DFT results

We ran HSE on a vanadium dopant on a Nb site in wolframite InNbO₄ and found that its (-/2-) level relative to the valence band maximum is 3.72 eV and its (-/2-) level's depth below the conduction band minimum is 1.15 eV. When a Mg dopant on a Cu site in CaCuP (P6₃/mmc) (under the most favorable growth conditions for the defect) is calculated with r²SCAN with HSE06 band edges, the defect formation energy at the valence band maximum (q = +1) is 1.16 eV and the defect formation energy at the valence band maximum (q = 0) is 1.53 eV. We ran r²SCAN on the (110) surface plane of MgAgAs-type ErAuSn (top layer ErAuSn, then ErAuSn) (remark: 4f levels left out) and found that its mean in-plane tensile surface stress is 1.3 N/m. We ran r²SCAN+rVV10 on a neutral Se vacancy in PbO-type FeSe (Se-rich limit) and found that its formation energy without structural relaxation is 3.90 eV and its variation of the total magnetic moment is 0.0 μB.